First-principles data

DFT-r2SCAN run on SnPb2STe2 (I4/mmm) finished: crystal density = 7.141 g/cm³, average nearest-neighbour interatomic distance = 3.037 Å, lattice constant a = 4.497 Å, cell length c = 18.87 Å, average distance from the Sn site to its 6 nearest neighbors = 3.169 Å
PET-OMAD-S (machine-learned potential) run on Mo4WNb2 (Fmm2), uniaxially strained by +2.4% along [010] finished: strain energy per atom = 5.265 meV atom⁻¹, uniaxial tensile stress (negative in compression) = 4.511 GPa
DFT-r2SCAN run on Ni6AgCo (P2/m) finished: average distance from the Ni site to its 12 nearest neighbors = 2.519 Å
DFT-PBEsol run on CrCu2GeSe4 (I-42m), -1.5% equibiaxial strain in (001) finished: lattice constant a = 5.564 Å, cell length c = 11.12 Å, crystal density = 5.476 g/cm³, average nearest-neighbour interatomic distance = 2.392 Å, minimum distance from Se to its nearest neighbors = 2.375 Å, maximum first-shell Se–neighbour separation r_max = 2.448 Å
DFT-HSE06 run on SnTiBa2O6 (P4/mmm), +3.6% shear, axes [001] and [110] finished: calculated smallest direct gap = 4.474 eV, strain energy per atom = 6.355 meV atom⁻¹, shear component of the stress tensor = 4.251 GPa
DFT-r2SCAN run on monoclinic BaBiO3 (C2/m) finished: calculated energy band gap = 0.26 eV
DFT-r2SCAN run on GaSr2Te4 (P2_1/m) finished: near-Fermi-level density of states (DOS, window half-width ≈ 0.4 eV) = 0.075 states/eV per atom
DFT-HSE06 run on RhLi2Cs2O4 (Immm), +2% equibiaxial strain in (001) finished: maximum local spin moment = 0.617 Bohr magnetons
DFT-PBEsol run on SnIn4Mg4 (Cm) finished: atomic volume = 23.1 Å^3/atom
MS0 run on MoVTa3C5 (Cm) finished: near-Fermi-level density of states (DOS, window half-width ≈ 0.2 eV) = 0.358 states/eV per atom
DFT-PBEsol run on HfZr (P-6m2), +2% biaxial strain in the (0001) plane finished: atomic volume = 22.6 Å^3/atom
DFT (LDA) run on Pt2HfSe4Te2 (Cm), -2% equibiaxial strain in (001) finished: near-Fermi-level density of states (DOS, window half-width ≈ 0.2 eV) = 0.249 states/eV per atom
DFT-r2SCAN run on FeLiO3 (R-3) finished: lattice constant a = 4.823 Å, cell length c = 13.77 Å, crystal density = 3.980 g/cm³, average nearest-neighbour interatomic distance = 1.852 Å
DFT-PBEsol run on AlGaBAs3 (Cm) finished: compression modulus = 86 GPa
r²SCAN+D3(BJ) run on C6H3Cl3 (C2/c), -2.4% (001) biaxial strain, out-of-plane dimension fixed finished: directionally averaged hole effective mass (harmonic mean) = 1.747 m_0, strain energy per atom = 1.544 meV atom⁻¹, ⟨σ∥⟩ (tension positive) = -0.784 GPa
r²SCAN+rVV10 run on Ir2I5Br (Cm) finished: lattice constant a = 6.797 Å, b-axis lattice constant = 11.61 Å, cell length c = 6.803 Å, crystal density = 7.162 g/cm³, average nearest-neighbour interatomic distance = 2.615 Å, lattice angle β of the conventional cell = 108.3 °